B4 Nb2 Sc1 V1 (#1), P1 order with 59% unlike pairs / vdW-DF-cx / average DOS within approximately ±0.4 eV of the Fermi level: 0.431 states/eV per atom
C3 N3 Nb1 Ti5 (#8), -0.8% uniaxial strain along [100] / MS2 / average DOS within approximately ±0.4 eV of the Fermi level: 0.318 states/eV per atom
T-lanthanum copper oxide (#139) / LDA / average DOS within approximately ±0.4 eV of the Fermi level: 0.159 states/eV per atom
Ni1 Pt1 Si2 (#4), +1% biaxial strain in the (001) plane / PBEsol / average DOS within approximately ±0.4 eV of the Fermi level: 0.286 states/eV per atom / mean in-plane stress (negative in compression): 2.088 GPa